We ran r2SCAN meta-GGA on Na₂CdZnF₆ (R3) and found that its ρ is 4.28 g/cm3, its energy relative to competing phases is 24 meV atom⁻¹ and its cohesive energy E_c is 3.70 eV/atom.

We ran r2SCAN+U on LiNi₂VO₄ (Cmmm) and found that its atomic volume is 9.1 A^3/atom.